Simulation summary

SrAu2ZnSn (I-4m2), Al substituting for Zn, 1 in 5
functional: HSE06
DOS near E_F (about ±0.4 eV): 0.384 states/eV per atom

hafnium tantalum carbide HfTa3C2 (P-3m1), niobium substituting for hafnium, 1 in 6
functional: r2SCAN
DOS near E_F (about ±0.4 eV): 0.432 states/eV per atom

ZrWGe (Pnma), neutral Ge vacancy, 24-atom cell
functional: PBEsol
DOS near E_F (about ±0.4 eV): 0.477 states/eV per atom

Co2PtNi intermetallic (P4/mmm), neutral nitrogen interstitial defect, 32-atom cell
functional: r²SCAN+rVV10
DOS near E_F (about ±0.4 eV): 0.753 states/eV per atom
spin polarization ratio near the Fermi energy: -62.40 %
total magnetic moment per cell: 40.26 Bohr magnetons
largest local spin magnetic moment μ_spin: 2.106 Bohr magnetons

SrAu4Sb (F-43m), neutral O interstitial, 24-atom cell
functional: r2SCAN
DOS near E_F (about ±0.4 eV): 0.279 states/eV per atom

rock-salt YbP
functional: mBEEF
DOS near E_F (about ±0.4 eV): 0.059 states/eV per atom

Ta12MoW5 intermetallic (P-1), far pair
functional: OFR2
DOS near E_F (about ±0.4 eV): 0.956 states/eV per atom

zirconium tantalum aluminum carbide ZrTaAlC (P6_3mc), oxygen substituting for carbon, 5.56% O
functional: PBEsol
DOS near E_F (about ±0.4 eV): 0.330 states/eV per atom

ZrCo5 intermetallic (F-43m), neutral cobalt antisite on the zirconium site, 24-atom cell
functional: LAK
DOS near E_F (about ±0.4 eV): 0.962 states/eV per atom
spin polarization ratio near the Fermi energy: -60.09 %
total magnetic moment per cell: 36.18 Bohr magnetons
largest local spin magnetic moment μ_spin: 2.110 Bohr magnetons

MoTiHf6C6N2 (Imm2)
functional: vdW-DF-cx
DOS near E_F (about ±0.4 eV): 0.304 states/eV per atom

GaIn3S4Te2 (Cm), neutral native sulfur interstitial, 30-atom cell
functional: PBEsol
DOS near E_F (about ±0.4 eV): 0.045 states/eV per atom

CaPt4Al6 intermetallic (P-6m2)
functional: PBEsol
DOS near E_F (about ±0.4 eV): 0.377 states/eV per atom